First-principles data

A neutral La vacancy (VLa) (3-fold site) in La3 P2 in R-3m, no. 166 (35-atom cell, P-rich) was studied in r2SCAN+SOC (remark: doubtful: it includes the strain energy of another functional's geometry), where its E_f equals 0.43 eV.

Within DFT (r2SCAN), a Sn dopant on a Sb site (SnSb) in a sheet of Bi1 Sb1 Se1 Te2 (1 in 7) (remark: doubtful) is found to have an IP of 5.06 eV.